When ScCo2 [P63/mmc] is calculated with DFT (r2SCAN), the net spin moment is 0.8 μB per atom.
When Ni2Pt5Si [Pbam] is calculated with DFT (r2SCAN), the net spin moment is 0.0 μB per atom.